## gas-phase dissociative ionization e⁻ + TeMeCl → TeCl⁺ + CH3 + 2 e⁻
r2SCAN-D4//ωB97X-D3(BJ) results
remark: not checked against measurements
thermochemical threshold at 0 K: 10.82 eV

## surface of amorphous Al2O3, initially clean, with HCl adsorbed at an areal density of 7.2 nm⁻², 1.11 nm² cell
HSE06//r2SCAN+rVV10 results
remark: a rebuilt layer, which a real surface needn't reach; one patch of a glass that a learned potential made
surface-modification-induced change in vacuum level relative to the electrostatic potential at the slab center: 2.08 eV

## elementary step RhCl(PF3)2* + Al(CH3)2* → Al(CH3)2Cl* + Rh(PF3)2* on Al/Rh-terminated RhAl(110)
r2SCAN+rVV10//rev-vdW-DF2 results
remark: the same calculation in rev-vdW-DF2 missed its lab check; only an estimate, as no saddle converged; the top lies below the separated reactants or products
reaction barrier referenced to the separately adsorbed reactants: -0.20 eV

## atomic O adsorbed on Al-terminated θ-CuAl2(001)
rev-vdW-DF2 results
remark: this method missed its lab check
formation energy relative to H2O(g) and H2(g): -2.11 eV

## Ir (Fm-3m, no. 225), interstitial H atom
r²SCAN results
relaxation volume V_rel calculated with a supercell of 216 lattice sites: 2.7 Å³
d_min(defect–Ir): 1.97 Å
Bader charge of the H defect atom: -0.02 e

## a shorted capacitor of wurtzite AlN (0001) between O-ended RuO2(100) electrodes, 8 cation planes thick, rutile RuO2 strained to fit the film, single domain
LDA on r2SCAN+rVV10 geometries results
remark: not checked against measurements; an electrode reconstructed; an interface reacted
electric field in the film perpendicular to the interfaces (positive in the polarisation direction): -7.6 MV/cm

## reaction Si3H8* + Cl* → SiH3SiH2SiH2* + HCl* on Ni/Si-terminated NiSi(010) (axes b < a < c)
r2SCAN+rVV10//rev-vdW-DF2 results
remark: the same calculation in rev-vdW-DF2 missed its lab check; an adsorbate has partly split
reaction barrier referenced to the separately adsorbed reactants: 1.30 eV

## substrate-free Hf0.5Zr0.5O2 film with a thickness of 6 cation layers, cut parallel to the (100) plane of the polar Pca21 crystal, polar axis c, Hf and Zr in alternate planes, with 1 × (O replaced by 2 F) on each face per 26 Å² cell
r2SCAN+rVV10 results
remark: not checked against measurements
diagonal component of the surface stress tensor along the 5.04 Å cell edge (tension positive): 0.02 N/m
surface stress component perpendicular to the 5.04 Å axis (positive in tension): -0.61 N/m
shear surface stress along the 5.04 Å cell edge (absolute value): 1.76 N/m